First-principles data

[DFT-PBEsol] Ti4GaSiC2 (P-6m2), neutral Si-on-C antisite, 32-atom cell: DOS near E_F (about ±0.4 eV) = 0.390 states/eV per atom
[hybrid DFT (HSE06)] trigonal Ni2H (P-3m1), neutral point defect C_i, 27 atoms per supercell: DOS near E_F (about ±0.4 eV) = 0.296 states/eV per atom, near-E_F spin polarization = -28.15 %, total magnetization of the cell = 7.19 μB, largest single-site spin moment (m_max) = 0.726 μB
[DFT-PBEsol] tetragonal tungsten digermanide (I4/mmm), point defect Zn_Ge, on 1 of 18 sublattice sites: DOS near E_F (about ±0.4 eV) = 0.295 states/eV per atom
[optB88-vdW] Heusler AlCo2Ti (Fm-3m), point defect Ta_Ti, on 1 of 8 sublattice sites: DOS near E_F (about ±0.4 eV) = 0.578 states/eV per atom, near-E_F spin polarization = 41.20 %, total magnetization of the cell = 9.022 μB, largest single-site spin moment (m_max) = 0.642 μB
[r2SCAN+SOC] Sr2Zn2In5Ga (Amm2): DOS near E_F (about ±0.4 eV) = 0.280 states/eV per atom, excess enthalpy over a mechanical mixture of I4mm SrZnIn3 and I4mm SrZnGa3 = -0.481 meV/atom
[DFT (LDA)] L12 titanium trialuminide (Pm-3m), point defect Ge_Al, on 1 of 24 sublattice sites: DOS near E_F (about ±0.4 eV) = 0.565 states/eV per atom
[DFT-PBEsol] triclinic Zn11HfMg (P-1): DOS near E_F (about ±0.4 eV) = 0.226 states/eV per atom
[r2SCAN+D3(BJ)-ATM] Ta5B2Ge (I4/mcm): DOS near E_F (about ±0.4 eV) = 0.311 states/eV per atom
[DFT-PBEsol] orthorhombic AgNiRu2 (Cmmm): DOS near E_F (about ±0.4 eV) = 1.424 states/eV per atom
[hybrid DFT (HSE06)] tetragonal ordered Mg3In0.75Ga0.25 (P4/mmm), neutral point defect In_Mg (site 5 of 5), 32 atoms per supercell: DOS near E_F (about ±0.4 eV) = 0.349 states/eV per atom
[DFT (r2SCAN)] hexagonal Al2Ir3Y (P6/mmm): DOS near E_F (about ±0.4 eV) = 0.573 states/eV per atom, G_Hill = 101.7 GPa, E_Hill = 258.9 GPa, elastic constant C11 = 332.3 GPa, elastic constant C12 = 104.1 GPa, elastic constant C13 = 126.5 GPa
[DFT (r2SCAN)] ThCr2Si2-type Co2NpSi2 (remark: not the ground state): DOS near E_F (about ±0.4 eV) = 0.818 states/eV per atom, near-E_F spin polarization = 40.43 %, largest single-site spin moment (m_max) = 3.336 μB
[DFT-PBEsol] monoclinic Au4Ti (C2/m), point defect Pb_Ti, on 1 of 6 sublattice sites: DOS near E_F (about ±0.4 eV) = 0.503 states/eV per atom
[DFT-PBEsol] tetragonal W5Ta2Ti (I4/mmm), neutral point defect W_Ti, 32 atoms per supercell: DOS near E_F (about ±0.4 eV) = 0.706 states/eV per atom
[OFR2] rhombohedral Sn3Ti6ZrSi (R3m): DOS near E_F (about ±0.4 eV) = 0.911 states/eV per atom, excess enthalpy over a mechanical mixture of R-3m ZrTi6Sn4 and R-3m ZrTi6Si4 = -14.00 meV/atom
[DFT (r2SCAN)] hexagonal copper(I) phosphide, point defect Sb_P, on 1 of 6 sublattice sites: DOS near E_F (about ±0.4 eV) = 0.147 states/eV per atom
[HSE03] tetragonal Al3MoSc4 (I4/mmm), point defect Ti_Sc, 25% Ti substitution: DOS near E_F (about ±0.4 eV) = 0.388 states/eV per atom
[hybrid DFT (HSE06)] tetragonal InRu2Hf (P4/mmm), neutral point defect In_Hf, 32 atoms per supercell: DOS near E_F (about ±0.4 eV) = 0.380 states/eV per atom
[hybrid DFT (HSE06)] orthorhombic CoTaSi (Pnma), point defect Nb_Ta, on 1 of 8 sublattice sites: DOS near E_F (about ±0.4 eV) = 0.209 states/eV per atom
[DFT (r2SCAN)] MgCuSi (P31m): DOS near E_F (about ±0.4 eV) = 0.371 states/eV per atom
[DFT (r2SCAN)] cubic vanadium (Im-3m): DOS near E_F (about ±0.4 eV) = 1.598 states/eV per atom
[DFT (r2SCAN)] cubic InMn4Zr (F-43m), point defect Nb_Zr, on 1 of 4 sublattice sites: DOS near E_F (about ±0.4 eV) = 0.577 states/eV per atom, near-E_F spin polarization = -1.34 %, total magnetization of the cell = 52.99 μB, largest single-site spin moment (m_max) = 3.747 μB
[DFT (r2SCAN)] orthorhombic WTiSi (Pnma), neutral point defect V_Si, 24 atoms per supercell: DOS near E_F (about ±0.4 eV) = 0.502 states/eV per atom
[PBEsol+D3(BJ)] rhombohedral Ag4LaMg2Ca (R-3m): DOS near E_F (about ±0.4 eV) = 0.571 states/eV per atom